First-principles data

When SrPbTiSnS6 in F-43m is calculated with DFT (PBE), the D(E) averaged from about 0.2 eV below to about 0.2 eV above EF is 0.275 states/eV per atom. When BaTiTe3 in Pm is calculated with DFT (PBEsol) (remark: doubtful), the D(E) averaged from about 0.2 eV below to about 0.2 eV above EF is 0.295 states/eV per atom. We ran DFT (r2SCAN) on LaZrAl8 in C2/m and found that its D(E) averaged from about 0.2 eV below to about 0.2 eV above EF is 0.510 states/eV per atom. We ran PBE+D3(BJ) on indium antimonide in P4/nmm (remark: doubtful) and found that its D(E) averaged from about 0.2 eV below to about 0.2 eV above EF is 0.325 states/eV per atom, its average Fermi velocity is 6.335 10⁵ m/s, its intraband plasma energy for polarisation parallel to the c axis is 3.211 eV, its (ρλ)_avg over directions is 25.19 10⁻¹⁶ Ω m² and its ρλ figure of merit for c-axis transport is 31.57 10⁻¹⁶ Ω m². When Be3InPSb2 in P-6m2 (constrained to the Be3InPAs2 lattice) is calculated with DFT (r2SCAN), the D(E) averaged from about 0.2 eV below to about 0.2 eV above EF is 0.215 states/eV per atom. When Hf3Zr3Al2N2 in Amm2 is calculated with DFT (PBEsol), the D(E) averaged from about 0.2 eV below to about 0.2 eV above EF is 0.523 states/eV per atom. When BiCrS2Br2 in Pmm2 ([010] axis strained uniaxially by +3.6%) is calculated with DFT (r2SCAN), the D(E) averaged from about 0.2 eV below to about 0.2 eV above EF is 0.229 states/eV per atom, the spin polarization around the Fermi energy is 96.44 % and the maximum site-projected spin moment is 3.224 μB. We ran DFT (PBE) on SiGe2C in P-4m2 and found that its D(E) averaged from about 0.2 eV below to about 0.2 eV above EF is 0.052 states/eV per atom.